Calculated properties

1. Ag₂MoBr₆, neutral missing silver atom in a sheet, 36-atom supercell, elemental reference states: DFT-r2SCAN formation energy 0.81 eV
2. W₄Rh₅Zn in P4/mmm, (1 1 0) slab, 5.8 Å thick film: DFT-HSE06 density of states within about 0.2 eV of the Fermi level 0.619 states/eV per atom
3. Hf₃ZrRu₄ in Pmmm, neutral hydrogen interstitial, supercell of 32 atoms: DFT-r2SCAN density of states within about 0.4 eV of the Fermi level 0.324 states/eV per atom
4. MgTiIrRh in F4̄3m, substitutional platinum on the rhodium site, substituted fraction x = 1/8: r2SCAN-L density of states within about 0.4 eV of the Fermi level 0.416 states/eV per atom